DFT results

formula, system, theory, mean length of the C-Cu bonds to the surface [Å], mean length of the N-Cu bonds to the surface [Å], mean Bader charge of a molecule's largest adsorbed fragment [e], change in the cell's dipole moment from the uninhibited surface (positive if its positive end points outward) [e Å]
Cu(110) (clean surface), "inhibitor layer of (dimethylamino)trimethylsilane (bound by SiMe3(NMe2) → SiC5H14N* + ½ H2), 1.08 nm² cell, 0.9 molecules per nm²", r2SCAN+rVV10, 2.12, 2.09, -0.37, 0.58